DFT results

r²SCAN predicts that W24Mo3TcGeAs [P4mm] has a theoretical energy band gap of 0.00 eV.
r²SCAN predicts that hexagonal scandium hafnium nitride ScHfN<sub>2</sub> [P6<sub>3</sub>/mmc] has a shear modulus μ of 164 GPa and a Young's modulus (Y) of 401 GPa.